Computed values

Task: estimate the r2SCAN result for the (001) surface plane of CaPd6Ag (space group P4/mmm, no. 123).
Answer: surface energy 1.40 J/m2